DFT results

crystal, symmetry, functional, result
BiAl(BO₃)₂, "C2, no. 5", PBE0, static dielectric constant 6.3
Fe₃Pd₁₃, "Amm2, no. 38", "Meep, on r2SCAN", dense L/S contrast of the mask 94.2 %; mask-induced best-focus difference between two pitches 14.4 nm
Li₃Sc₅O₈, "P4̄m2, no. 115", r2SCAN, formation energy -3.21 eV per atom
La₂Pd₂In, "P4/mbm, no. 127", r2SCAN, G-modulus 27 GPa; elastic modulus (E) 73 GPa
Ca3TeO6, P21/c, r2SCAN, formation energy -2.62 eV per atom
cobalt titanate, "R3̄, no. 148", r2SCAN, G-modulus 75 GPa; elastic modulus (E) 201 GPa
Ta2O2(Se2O5)(SeO3)2, Pc, r2SCANh, magnetic moment per atom 0.00 Bohr magnetons per atom
Sc₅AsSe₄, "I4/m, no. 87", r2SCAN, magnetic moment per atom 0.00 Bohr magnetons per atom